Simulation summary

Ru(0001), with a quarter layer of O in hcp hollows (2×2), Cl atom (in Cl2Si; bonded to Si, and to Ru of the surface) of reacted SiCl4 (split into Cl2Si (on O and Ru) and 2 × Cl (on Ru)), coverage 0.99 per nm²
functional: RPBE ΔSCF on r²SCAN+rVV10 geometries
remark: not checked against measurements; other products may be lower
Cl 2p3/2 XPS chemical shift referenced to Cl bonded to Si in the free SiCl₄ molecule after addition of the adsorbate-free surface's work function: -2.78 eV